Task: estimate the the study of adsorption in HSE06 (starting from r²SCAN's structures) result for the (311̄) facet of ordered Sr₀.₂₅Ca₀.₇₅O (space group #12).
Answer: fluorine adsorption energy calculated with the HSE06 hybrid functional 0.975 eV

Task: estimate the the study of adsorption in HSE06 (starting from r²SCAN's structures) result for the (010) facet of Ba₂MgO₃ (space group #15).
Answer: fluorine adsorption energy calculated with the HSE06 hybrid functional 0.22 eV

Task: estimate the the study of adsorption in HSE06 (starting from r²SCAN's structures) result for the (101) surface of CaAl2O4 (space group P21/m).
Answer: fluorine adsorption energy calculated with the HSE06 hybrid functional 1.351 eV

Task: estimate the the study of adsorption in HSE06 (starting from r²SCAN's structures) result for the (001) facet of BaMgO₂ (space group #62).
Answer: fluorine adsorption energy calculated with the HSE06 hybrid functional 0.252 eV

Task: estimate the the study of adsorption in HSE06 (starting from r²SCAN's structures) result for the (013) surface of Ba6Y2Al4O15 (space group P2/c).
Answer: fluorine adsorption energy calculated with the HSE06 hybrid functional -0.882 eV

Task: estimate the the study of adsorption in HSE06 (starting from r²SCAN's structures) result for the (001) facet of K2NiF4-type Ba₂ZrO₄.
Answer: fluorine adsorption energy calculated with the HSE06 hybrid functional 0.79 eV

Q: What does the study of adsorption in HSE06 (starting from r²SCAN's structures) give for the (011̄1) facet of hexagonal lanthanum sesquioxide?
A: The fluorine adsorption energy calculated with the HSE06 hybrid functional is 0.53 eV.

Q: What does the study of adsorption in HSE06 (starting from r²SCAN's structures) give for the (100) facet of SrY₂O₄ (strontium yttrate) (space group #62)?
A: The fluorine adsorption energy calculated with the HSE06 hybrid functional is 0.154 eV.

Q: What does the study of adsorption in HSE06 (starting from r²SCAN's structures) give for the (001) facet of Y₂O₂(O₂) (space group #12)?
A: The fluorine adsorption energy calculated with the HSE06 hybrid functional is 1.489 eV.

Q: What does the study of adsorption in HSE06 (starting from r²SCAN's structures) give for the (010) facet of CaSc₂O₄ (calcium scandium oxide) (space group #62)?
A: The fluorine adsorption energy calculated with the HSE06 hybrid functional is -0.156 eV.

Task: estimate the the study of adsorption in HSE06 (starting from r²SCAN's structures) result for the (001) facet of SrLa₂O₄ (space group #62).
Answer: fluorine adsorption energy calculated with the HSE06 hybrid functional 0.71 eV

Q: What does the study of adsorption in HSE06 (starting from r²SCAN's structures) give for the (010) facet of LuYO₂(O₂) (space group #8)?
A: The fluorine adsorption energy calculated with the HSE06 hybrid functional is -0.13 eV.

Task: estimate the the study of adsorption in HSE06 (starting from r²SCAN's structures) result for the (10-14) surface of CaMgO2 (space group R-3m).
Answer: fluorine adsorption energy calculated with the HSE06 hybrid functional 0.998 eV

Task: estimate the the study of adsorption in HSE06 (starting from r²SCAN's structures) result for the (100) facet of SrLaInO₄ (space group #29).
Answer: fluorine adsorption energy calculated with the HSE06 hybrid functional 0.443 eV

Task: estimate the the study of adsorption in HSE06 (starting from r²SCAN's structures) result for the (211) facet of cubic perovskite lanthanum aluminium oxide.
Answer: fluorine adsorption energy calculated with the HSE06 hybrid functional 0.33 eV

Task: estimate the the study of adsorption in HSE06 (starting from r²SCAN's structures) result for the (110) facet of ordered Ba₀.₅Ca₀.₅O₂ (space group #2) (slab: large).
Answer: fluorine adsorption energy calculated with the HSE06 hybrid functional 0.339 eV